1. Co₆NiPt₁₂ in R-3: r²SCAN distance between the nearest cobalt and platinum atoms 2.62 Å, distance between the nearest nickel and platinum atoms 2.72 Å
2. Sc₂Ir₅GeB₂ in P4/mbm: r²SCAN distance between the nearest iridium and boron atoms 2.22 Å, distance between the nearest iridium and germanium atoms 2.62 Å, distance between the nearest scandium and boron atoms 2.62 Å
3. RbTl₂LaCl₆ in R3: r2SCAN+rVV10 distance between the nearest lanthanum and chlorine atoms 2.78 Å, distance between the nearest thallium and chlorine atoms 3.14 Å, distance between the nearest rubidium and chlorine atoms 3.16 Å
4. GaAsO₄ in I-4: r²SCAN distance between the nearest arsenic and oxygen atoms 1.68 Å, distance between the nearest gallium and oxygen atoms 1.83 Å
5. LaRuAsO in P4/nmm: r²SCAN distance between the nearest lanthanum and oxygen atoms 2.38 Å, distance between the nearest ruthenium and arsenic atoms 2.42 Å
6. Na2NiBr4 in Cmmm: r2SCAN+U+rVV10 distance between the nearest nickel and bromine atoms 2.59 Å, distance between the nearest sodium and bromine atoms 2.87 Å
7. Sc₅Ga₅Al₂ in C2/m: r²SCAN distance between the nearest gallium and aluminum atoms 2.53 Å, closest Ga–Ga contact distance 2.71 Å, distance between the nearest scandium and gallium atoms 2.82 Å, distance between the nearest scandium and aluminum atoms 2.89 Å
8. SrNb₃Se₆ in P6₃/mcm: r2SCAN+rVV10 distance between the nearest niobium and selenium atoms 2.60 Å, distance between the nearest strontium and selenium atoms 3.04 Å